Simulation summary

When Fe substituting for Co in CoTe (P63/mmc) (25% Fe) is calculated with r2SCAN (remark: doubtful: the average over energy may be far from the value at the Fermi level itself, and can even change the other way), the DOS within ~0.4 eV of EF is 0.790 states/eV per atom.